First-principles data

When a thin film exposing the (10-10) face of AgLaCs2I6 (about 7 Å thick, with bromine in place of the outermost iodine) is calculated with DFT (r2SCAN), the ionization potential (IP) is 5.36 eV.
We ran HSEsol on a neutral Se vacancy (next to 3 In and 3 Sb) in a sheet of InSbSe3 (20-atom cell) and found that its ionization potential (IP) is 5.46 eV.
When the (10-11) surface of 4H-Ge in P63/mmc (10.9 Å film, hydrogen-capped) is calculated with WC, the ionization potential (IP) is 4.28 eV.
When the ScAsSe(0 0 1) surface in Pnma (18.1 Å thick film) is calculated with r2SCAN+D3(BJ)-ATM, the ionization potential (IP) is 4.96 eV.
We ran TPSS on the (010) surface of SnSi6C in Cm (5.5 Å film) and found that its ionization potential (IP) is 4.88 eV.
We ran DFT (PBEsol) on the Au3Pd4Sc(1 0 0) surface in I4/mmm (8.2 Å thick film) and found that its ionization potential (IP) is 4.88 eV.
When the CdPb4S5(0 0 1) surface in I4/m (8.8 Å thick film) is calculated with hybrid DFT (HSE06), the ionization potential (IP) is 4.97 eV.
We ran rVV10 on a 2D form of PtHf2Se4Te2 in Cm (1-layer-thick film) (remark: doubtful) and found that its ionization potential (IP) is 4.90 eV.
When the AlGaSb2(1 0 0) surface in Pca21 (15.0 Å thick film) is calculated with MVS, the ionization potential (IP) is 5.11 eV.
When the ReTl2Cl2Br4(1 1 0) surface in C2/m (11.5 Å thick film) is calculated with DFT (PBEsol) (remark: not the ground state), the ionization potential (IP) is 5.46 eV.
When the Al5ScN6(10-10) surface in P31m (4.8 Å thick film) is calculated with DFT (r2SCAN), the ionization potential (IP) is 5.81 eV.
When the (10-10) surface of BaTlSb in P63mc (8.4 Å film) is calculated with DFT (PBEsol), the ionization potential (IP) is 3.18 eV.
In the lab, TiO2 (anatase, I41/amd) shows an ionisation energy of 7.3 eV (valence band maximum relative to vacuum). We ran DFT (r2SCAN) on the (0 1 0) face of brookite (titanium dioxide) (9.2 Å thick film) and found that its ionization potential (IP) is 8.25 eV.
We ran SOGGA on the silver gallium telluride(0 1 0) surface in P21/c (8.2 Å thick film) and found that its ionization potential (IP) is 5.12 eV.
We ran r2SCAN+D3(BJ)-ATM on the BiSrO3(11-20) surface in R-3 (12.2 Å thick film) and found that its ionization potential (IP) is 5.22 eV.
We ran DFT (PBEsol) on the WYN3(1 0 0) surface in Ama2 (5.6 Å thick film) and found that its ionization potential (IP) is 4.33 eV.
When a 2D form of CaPS3 in R-3 (2-layer) is calculated with rVV10, the ionization potential (IP) is 6.91 eV.
We ran hybrid DFT (HSE06) on the Rb4CsBr5(0 0 1) surface in Immm (12.2 Å thick film) and found that its ionization potential (IP) is 6.14 eV.
We ran vdW-DF3-opt1 on the Cs2GeBr6(1 1 0) surface in Fm-3m (15.1 Å thick film) and found that its ionization potential (IP) is 6.46 eV.
We ran hybrid DFT (HSE06) on the scheelite scandium vanadate(1 0 1) surface (13.2 Å thick film) and found that its ionization potential (IP) is 7.55 eV.
When the (001) surface of RuSe2 in Pa-3 (12.0 Å film) is calculated with HSE06@PBE, the ionization potential (IP) is 5.61 eV.
We ran TM on the AlZn2NO2(1 0 0) surface in Cmc21 (14.2 Å thick film) and found that its ionization potential (IP) is 5.59 eV.
When the fluorite-type mercuric fluoride(1 1 0) surface (15.7 Å thick film) is calculated with DFT (r2SCAN), the ionization potential (IP) is 7.62 eV.
When the NiThSi(1 1 0) surface in I41md (4.3 Å thick film) is calculated with DFT (r2SCAN), the ionization potential (IP) is 3.20 eV.
We ran SCAN+rVV10 on the AgBr3(11-20) surface in R-3m (8.4 Å thick film) and found that its ionization potential (IP) is 6.61 eV.
When the Hg3SSe2(1 0 0) surface in Cmc21 (19.2 Å thick film) is calculated with rev-vdW-DF2, the ionization potential (IP) is 5.46 eV.
When the Sn2BaO3(0 0 1) surface in Imma (15.4 Å thick film) is calculated with hybrid DFT (HSE06), the ionization potential (IP) is 4.64 eV.
We ran DFT (r2SCAN) on the (11-20) surface of In5N2As2Sb in R3m (4.0 Å film) and found that its ionization potential (IP) is 5.30 eV.
We ran DFT (LDA) on the delafossite CuScO2(11-20) surface in R-3m (8.0 Å thick film) and found that its ionization potential (IP) is 4.59 eV.
When the ZrIn2F6(0 1 0) surface in C2/m (11.6 Å thick film) is calculated with DFT (r2SCAN), the ionization potential (IP) is 6.32 eV.
We ran r2SCAN+rVV10 on a 2D form of SnZrHf2S8 in Pm (2-layer) and found that its ionization potential (IP) is 6.84 eV.
When the (010) surface of BaTiO3 in C2/c (10.8 Å film) is calculated with DFT (PBEsol), the ionization potential (IP) is 5.62 eV.